Computed values

[r2SCAN meta-GGA] Mo2O(1 0 5) surface (I41/amd): surface energy = 1.99 J m⁻²
[r2SCAN meta-GGA] B6PdTi4 (P-6m2): bulk modulus B_0 = 224 GPa